Computed values

When an ordered monolayer of the thiol C10H5F17S (R-SH → RS* + ½ H2, R = 1H,1H,2H,2H-perfluorodecyl) on bare Ni(111) (3.21 molecules per nm², 1 per cell) is calculated with optB88-vdW on rev-vdW-DF2 geometries (remark: this kind of calculation missed its lab check; such changes were mostly too negative; noisy by about 0.05 eV), the Φ_coated − Φ_uncoated is -0.01 eV. When Al on Ti's site next to Ga on Ti's site in rutile TiO2 [P42/mnm] (charge -2, atom: O with 1 Ti at 1.85 Å, 1 Al at 1.89 Å and 1 Ga at 1.97 Å, 1.9 Å from the defect) is calculated with PBEsol ΔSCF on r²SCAN geometries (remark: such values missed their lab check), the O 1s core-level shift relative to the perfect crystal is 0.06 eV.